We ran HSE03+SOC on the (010) facet of Ag3SeF2 (No. 71) (10.3 Å film) and found that its electron work function is 5.48 eV.

We ran DFT-HSE06 on the (110) surface of CaMg5Y4 (P4/mmm) (10.7 Å film) and found that its electron work function is 3.50 eV.